Cs2TaOCl5 [I4mm, #107], V_Cl[0] center (site 2 of 2), periodic cell with 36 atoms by SOGGA11 (remark: doubtful: the moment doesn't fit the electron count, so bands are partly filled on this k-mesh) -> net spin magnetization integrated over the cell 0.500 μ_B, maximum local spin moment 0.367 μ_B
γ′-TiCo3, Bi_Ti center, substitution level 1/8 by PBEsol (remark: doubtful) -> net spin magnetization integrated over the cell 19.28 μ_B